| Crystal | Space group | System | Functional | Remark | Work function Φ [eV] |
|---|---|---|---|---|---|
| TaNbMoP3 | Cm | (010) surface, 9.8 Å film | DFT (PBEsol) | - | 4.30 |
| IrNi3Se8 | P-3m1 | sheet, 1 layer | rVV10 | - | 5.42 |
| HfTaVC2 | R3m | (11-20) surface, 6.2 Å film | DFT (PBEsol) | - | 3.43 |
| BaPdSn3 | - | (100)-oriented slab, ~10 Å thick, outermost Pd replaced by Ni | SG4 | - | 3.60 |
| ZrRh2 (100) | Pnma, #62 | 11.1 Å thick | DFT (r2SCAN) | - | 3.83 |
| LuH2Br | - | neutral V_{H} center (10-fold site) in a sheet, supercell size: 32 atoms | r2SCAN+rVV10 | doubtful | 4.00 |
| Ti2ZnN MAX phase (10-10) | - | 5.2 Å thick | DFT (PBEsol) | - | 3.88 |
| CaSn2Bi2 (10-11) | R-3m, #166 | 7.7 Å thick | SOGGA | - | 4.09 |
| BaCu2Sb2 (100) | P4/nmm, #129 | 9.3 Å thick | DFT (r2SCAN) | - | 3.86 |
| La3Pd2Ag (11-20) | R-3c, #167 | 3.8 Å thick | vdW-DF2 | doubtful: the cell's symmetry or starting geometry may have kept it from a lower structure | 3.11 |
| CaMgAuAl (110) | C2/m, #12 | 8.1 Å thick | r2SCAN+rVV10 | - | 4.00 |
| Co2Pt | - | (110) film, about 7 Å thick ({100} on the underlying cubic axes), with Fe for the outermost Co | DFT (r2SCAN) | - | 4.98 |
| Ni2H (10-11) | P-3m1, #164 | 9.6 Å thick | DFT (r2SCAN) | - | 4.79 |
| NbGeAs (100) | P4/nmm, #129 | 8.9 Å thick | r2SCAN+D3(BJ) | - | 4.55 |
| Ca2VIr3 | P63/mmc | (10-10) surface, 14.2 Å film | DFT (r2SCAN) | - | 3.13 |
| B2 USb (110) | - | 15.6 Å thick | DFT (r2SCAN) | - | 3.93 |
| Fe3AlGe | R-3m | (10-11) surface, 4.2 Å film | DFT (PBEsol) | - | 4.47 |
| SrScSn (100) | P4/nmm, #129 | 4.8 Å thick | MS1 | - | 2.67 |
| Nb4O5 (001) | P42/nmc, #137 | 9.6 Å thick | DFT (PBEsol) | - | 4.10 |
| ε-Ti2N (001) | - | 7.5 Å thick | DFT (LDA) | - | 3.41 |
| LaHfNbN3 (100) | P21/m, #11 | 11.1 Å thick | vdW-DF-C09 | - | 2.69 |
| Ag5BiTe6 (010) | C2/m, #12 | 6.2 Å thick | r2SCAN+SOC | - | 4.83 |
| HfZrB4 (11-20) | P6/mmm, #191 | 9.4 Å thick | BEEF-vdW | - | 4.36 |
| TiTaMoRh (110) | F-43m, #216 | 8.8 Å thick | DFT (PBEsol) | - | 4.66 |